Computed values

3C-SiC (F-43m), Sn on Si's site, neutral, 1e20 defects/cm³ by HSE06 (partly with r2SCAN force constants) + T-matrix and Boltzmann transport (remark: the same calculation in r2SCAN missed its lab check; may not be converged in the phonon mesh; from a small supercell, whose images affect the defect strongly) => lattice thermal conductivity κL at 300 K in the mass-only approximation for defect scattering 215 W m⁻¹ K⁻¹, lattice thermal conductivity at 300 K with defect scattering from force-constant changes only 419 W m⁻¹ K⁻¹
GaN (wurtzite), In content 33.3% of cation sites, (0001) film, biaxial strain ε = -3%, one quasi-random cation arrangement in a Ga32In16N48 cell by HSE06 on r2SCAN+rVV10 geometries (remark: this method missed its lab check) => computed band-gap energy (counting any defect levels) 2.14 eV
amorphous SiO2 with 4.1×10¹⁴ OH/cm², reaction O-H* + AlEt3 → O-AlEt2* + C2H6 (AlEt3 = triethylaluminium) at a full inhibitor layer of (dimethylamino)trimethylsilane (bound by SiMe3(NMe2) + H* → SiC3H9* + C2H7N; 2.8 per nm²), less one molecule per cell,, at a gas pressure of 10 Pa, in a 1.45 nm² simulation cell by transition-state theory on r2SCAN+rVV10 (remark: not checked against measurements; one patch of a glass that a learned potential made; the slab has a lower form; with estimated vibrations) => log10 of net reaction events per site per second at 150 °C, disregarding competing reactions 2.7, log10 of net reaction events per site per second at 250 °C, disregarding competing reactions 1.7, log10 of net reaction events per site per second at 350 °C, disregarding competing reactions 1.1
single gas-phase pair of neutral Ag and Pb atoms, lowest-energy electronic solution found, head-on encounter, energy as ECM by scalar-relativistic Hartree-Fock (remark: not checked against measurements) => minimum interatomic separation R_min in a collision at 300 eV 1.024 Å, minimum interatomic separation R_min in a collision at 1000 eV 0.765 Å, minimum interatomic separation R_min in a collision at 3000 eV 0.562 Å
elementary step Al(CH3)3Br* + * → Al(CH3)3* + Br* on Mo(110) by rev-vdW-DF2 (remark: this method missed its lab check; an adsorbate has partly split; a pose with a barely broken bond is lower; the path may rise further; only an estimate, as no saddle converged; further bonds break past the saddle) => forward barrier Ea,fwd, referenced to the adsorbed reactant 0.01 eV
bare Si(100), with buckled dimers (p(2×2)), surface Si atom (bonded to 3 Si, and to Hf of the adsorbate; 0.2 Å below the adsorbate-free surface's top heavy atom; one of 2 alike) beside intact adsorbed HfI4, coverage 0.85 per nm² by r2SCAN on r2SCAN+rVV10 geometries => ground-state Bader charge of Si -0.19 e, final-state Bader charge of Si, including the core-hole charge -1.31 e, spread of the Si 2p3/2 initial-state shifts across like atoms (highest minus lowest) 0.05 eV
Mg-Si co-doped h-BN-like AlN (25% Mg, 25% Si of cation sites), constrained to be planar, stress-free, Al24Mg12Si12N48 SQS supercell, one configuration by r2SCAN+rVV10 (remark: not checked against measurements) => lattice constant a 3.305 Å, lattice constant c 4.160 Å
monoclinic hafnium dioxide (P21/c, no. 14), lithium–carbon defect pair (Li_i–C_O), lowest-energy configuration for each charge state by r2SCAN (remark: not checked against measurements) => relaxation volume ΔV_rel of the -1 charge state, Fermi energy at the valence band edge 10.7 Å^3, Ω_rel for q = -1 with EF at the conduction-band minimum 9.8 Å^3, strain derivative of the defect formation energy, dE_f/dε, for biaxial tension in the (001) plane, q = -1, EF at the VBM -155 meV/%, first derivative of the defect formation energy with respect to tensile strain, [100] uniaxial stress, q = -1, Fermi level pinned at the top of the valence band -140 meV/%
gaseous Nb(OEt)⁻, quartet, anion of: ethoxoniobium by PBE0-D3(BJ)//ωB97X-D3(BJ) => sextet energy relative to the quartet (without ZPE) 0.15 eV
bare (0001) face of ruthenium, (1-ethyl-1,4-cyclohexadiene)(ethylbenzene)ruthenium adsorbed on a full inhibitor layer of butanethiol (bound by BuSH → C4H9S* + ½ H2; 5.7 per nm²), simulation cell cross-section 1.57 nm² by rev-vdW-DF2//r2SCAN+rVV10 (remark: not checked against measurements) => adsorption energy of the intact molecule, negative when bound -0.50 eV
Br⁻ binding to [Al(H2O)6]³⁺ in water to give [AlBr(H2O)5]²⁺ and H2O by ωB97M-V/SMD//B3LYP-D4 with 12 explicit outer waters plus a DLPNO-CCSD(T) correction found without them (remark: the same calculation in ωB97M-V/SMD missed its lab check; the method's mean absolute error on like measurements is 2.3 log units) => log10 K_assoc at T = 25 °C -6.2
gas-phase dissociative ionization e⁻ + SnH2(OMe)2 → SnH2(OMe)⁺ + OCH3 + 2 e⁻ by CCSD(T)//ωB97X-D3(BJ) (remark: not checked against measurements) => thermochemical reaction threshold ΔE(0 K) 10.76 eV
gaseous SiCpH⁺, doublet, cation of: (cyclopentadienyl)hydridosilicon by ωB97X-D3(BJ) => shortest centre–ligand Si–C bond distance 2.068 Å, longest Si(center)–C(ligand) distance 2.259 Å, r(Si-H) (center to ligand) 1.524 Å, cyclopentadienyl–silicon–hydrogen angle 132 °
the gas-phase reaction CF3 → CF2 + F by r2SCAN-D4//PBE0-D3(BJ) => bond dissociation enthalpy, ΔH_298 387.6 kJ mol⁻¹
monoclinic (P21/c) ZrO2 with Sn on 6.25% of the cation sites and uncompensated vacancies on 3.12% of the O sites, stress-free, one quasi-random Zr30Sn2O62 cell by PBEsol (remark: not checked against measurements) => smallest pseudocubic lattice constant 5.099 Å, intermediate axis length of the pseudocubic unit cell 5.226 Å, longest edge of the pseudocubic cell 5.291 Å
Ir(111) slab with a single F-for-Ir substitution at 4.4 Å depth by r2SCAN+rVV10 on rescaled rev-vdW-DF2 geometries (remark: the same calculation in rev-vdW-DF2 missed its lab check on pure metals) => ΔE for host + HF(g) → host with F replacing one Ir + ½ H2(g) + Ir(s) 4.63 eV
ferroelectric lithium metaniobate (R3c, no. 161), nickel-for-lithium substitution (NiLi) by r2SCAN => d_min(Ni–O), q = +3 1.87 Å, displacement of Ni from the lattice site in charge state +3 0.25 Å, d_min(Ni–O), q = +1 2.03 Å, displacement of Ni from the lattice site in charge state +1 0.16 Å, d_min(Ni–O), q = -1 1.83 Å, displacement of Ni from the lattice site in charge state -1 0.85 Å
SiCl3OH adsorbed on Mo/Si-terminated tetragonal MoSi2(110) by rev-vdW-DF2 (remark: this method missed its lab check on binding energies) => harmonic ΔG_ads at 200 °C, 10 Pa -0.44 eV, harmonic ΔG_ads at 300 °C, 10 Pa -0.18 eV, harmonic ΔG_ads at 400 °C, 10 Pa 0.08 eV
interstitial O in amorphous InGaZnO4 (cooled at 3 K/ps), at a site where it rests at charge 0 as a peroxide ion, with O bonded to Zn at 2.08 Å, Ga at 2.20 Å, Zn at 2.21 Å, and O bonded to Ga at 1.93 Å, In at 2.20 Å by HSE06 (relaxed in HSE06) (remark: a learned potential made the glass; not checked against measurements, and a related check on crystals missed; one site in one model) => (0/1-) thermodynamic transition level below the conduction band edge 0.77 eV, (1-/2-) thermodynamic transition level below the conduction band edge 0.72 eV, (0/2-) thermodynamic transition level above the valence band edge 1.82 eV, acceptor ionization energy (0/1-) 1.80 eV, (1-/2-) thermodynamic transition level above the valence band edge 1.85 eV
fluorinated wurtzite ZnO(0001) (5.6 bridging F/nm²) after adsorption of 3.7 HF/nm², reaction HF(g) → HF(surface, split or whole), 1.08 nm^2 surface supercell by HSE06//r2SCAN+rVV10 (remark: not checked against measurements; a rebuilt layer, which a real surface needn't reach; the polar slab has an unscreened field) => mean ΔE_rxn from zero up to this coverage -1.31 eV, coverage-averaged reaction energy, 1.9 nm⁻² → this coverage -1.20 eV
EI fragmentation BCl(OH2) + e⁻ → [H2O]⁺ + BCl + 2e⁻ (gas phase) by B2GP-PLYP-D3(BJ)//ωB97X-D3(BJ) (remark: not checked against measurements) => thermochemical reaction threshold ΔE(0 K) 12.59 eV
freestanding (001)-oriented monoclinic Hf0.5Zr0.5O2 (P21/c) thin film with a thickness of 2 cation layers, alternating Hf/Zr planes, optimized in-plane lattice constants, areas from the as-cut cell, no adsorbates by HSE06 on r2SCAN+rVV10 geometries (remark: not checked against measurements; the film left that phase as it relaxed, and what it became depends on the search) => surface excess energy per unit area relative to the parent crystal, averaged over both sides 0.708 J/m^2, energy with respect to the bulk monoclinic (P21/c) phase 587.8 meV per cation, absolute vacuum-level difference between the two surfaces 0.00 eV
B-niobia, tantalum-for-niobium substitution (TaNb), μi = μi(pure element) for every species by r2SCAN with HSE06 band edges (remark: not checked against measurements) => formation energy for EF in the middle of the band gap -0.70 eV, favored charge state for the Fermi level at the gap center 0.00 e
Mo(NH2)F2* dissociation to Mo(NH2)F* and F* on the Mo/N termination of β-Mo2N(001) by harmonic transition-state theory on r2SCAN+rVV10//rev-vdW-DF2 (remark: the same calculation in rev-vdW-DF2 missed its lab check on barriers) => decadic logarithm of the forward rate coefficient in s⁻¹ at 200 °C 6.9, decadic logarithm of the forward rate coefficient in s⁻¹ at 300 °C 7.9, decadic logarithm of the forward rate coefficient in s⁻¹ at 400 °C 8.6, log₁₀(k_−1/s⁻¹), reverse step, per site with θ = 1 for each reacting adsorbate, T = 300 °C 8.6